Lu2ScAlO6 (C2/m, no. 12), uniaxially strained by -3% along [010]
functional: r2SCAN+D3(BJ)-ATM
hole mass (harmonic mean over directions): 1.167 m_e

urea (CH4N2O) (P-421m, no. 113)
functional: r²SCAN
hole mass (harmonic mean over directions): 4.991 m_e

Na3BiAs6Se12 (P-3, no. 147)
functional: MS1
hole mass (harmonic mean over directions): 0.906 m_e

Rb5RhSeO2 (P4/mmm, no. 123)
functional: GGA-PBEsol
remark: doubtful
hole mass (harmonic mean over directions): 3.254 m_e

scheelite-type PbWO4 (I41/a), +0.5% uniaxial strain along [001]
functional: r²SCAN
hole mass (harmonic mean over directions): 1.437 m_e
energy relative to the unstrained cell: 0.030 meV/atom
uniaxial stress, positive in tension: 0.343 GPa

TiBr2I2 (Cmmm, no. 65), shear strain of +3.6% between the [001] and [100] directions
functional: rev-vdW-DF2
remark: doubtful: the gap is so narrow that the bands may be inverted
hole mass (harmonic mean over directions): 1.202 m_e

Tl2O (R-3m, no. 166), uniaxial ε_[11-20] = +1.5%, ε⊥ = 0
functional: r2SCAN+D3(BJ)
remark: doubtful
hole mass (harmonic mean over directions): 0.258 m_e

C2H4O2SSe (Pc, no. 7), under 6 GPa pressure
functional: r2SCAN+rVV10+SOC
hole mass (harmonic mean over directions): 1.125 m_e

Al5As4Bi (I-4, no. 82)
functional: r²SCAN
hole mass (harmonic mean over directions): 0.234 m_e
shear modulus (Hill average): 40.70 GPa
Young's modulus (Hill average): 102.0 GPa
elastic constant C11: 114.6 GPa
elastic constant C12: 41.15 GPa

SrYLuF8 (C2/m)
functional: GGA-PBEsol
remark: doubtful
hole mass (harmonic mean over directions): 6.082 m_e

Gd2CN2O2 (P-3m1), +1.5% biaxial strain in the (0001) plane
functional: GGA-PBEsol
hole mass (harmonic mean over directions): 2.805 m_e
largest spin moment on one atom: 6.854 μB
energy relative to the unstrained cell: 3.899 meV/atom
mean in-plane stress, positive in tension: 2.861 GPa

Lu3Si5N9O (Pbcm, no. 57)
functional: GGA-PBEsol
hole mass (harmonic mean over directions): 0.952 m_e
shear modulus (Hill average): 110.6 GPa
Young's modulus (Hill average): 275.6 GPa
Poisson's ratio (Hill average): 0.246
longitudinal speed of sound in a polycrystal: 7.130 km/s

CsAlSe2O8 (P-3m1, no. 164), under 8 GPa pressure
functional: GGA-PBEsol
remark: doubtful
hole mass (harmonic mean over directions): 1.700 m_e

BaMnO3 (P-3m1, no. 164)
functional: HSE
remark: not the ground state
hole mass (harmonic mean over directions): 1.475 m_e
largest spin moment on one atom: 2.846 μB
experiment: BaMnO3 (hexagonal, P63/mmc): ordered moment = 3 μB (for Mn, 1.8 K)

Na2HCl (P4/mmm, no. 123)
functional: GGA-PBEsol
hole mass (harmonic mean over directions): 1.244 m_e
shear modulus (Hill average): 16.10 GPa
Young's modulus (Hill average): 39.62 GPa
elastic constant C11: 45.93 GPa
elastic constant C12: 17.61 GPa

ordered Si0.5Ge0.5C (P3m1, no. 156)
functional: MS0
hole mass (harmonic mean over directions): 0.549 m_e

C7H5IO2 (P21, no. 4), under 1.5 GPa pressure
functional: rMGGAC
hole mass (harmonic mean over directions): 1.519 m_e

MgC2 (P42/mnm, no. 136)
functional: GGA-PBEsol
hole mass (harmonic mean over directions): 1.418 m_e

PbCdS2 (P3m1, no. 156)
functional: GGA-PBEsol
remark: doubtful
hole mass (harmonic mean over directions): 0.730 m_e

cubic SrSnO3 (Pm-3m, no. 221), +1.5% (111) biaxial strain
functional: SG4
hole mass (harmonic mean over directions): 0.998 m_e
energy relative to the unstrained cell: 5.068 meV/atom
mean in-plane stress, positive in tension: 4.202 GPa

Na2Ba2UO2S4 (P-1), +3.6% uniaxial strain along [001], other dimensions held
functional: r²SCAN
hole mass (harmonic mean over directions): 1.675 m_e

C12H10Cl2ZnN2O4 (P-1, no. 2), uniaxially strained by -1.5% along [100]
functional: rVV10
remark: doubtful: the cell isn't fully relaxed
hole mass (harmonic mean over directions): 1.407 m_e
energy relative to the unstrained cell: 0.273 meV/atom
uniaxial stress, positive in tension: -0.476 GPa

ZnWO4 (P2/c), +1% biaxial strain in the (010) plane
functional: GGA-PBEsol
remark: doubtful
hole mass (harmonic mean over directions): 1.554 m_e

α-NiMoO4, +2.4% biaxial strain parallel to (001), zero out-of-plane strain
functional: r2SCAN+rVV10
remark: doubtful
hole mass (harmonic mean over directions): 2.727 m_e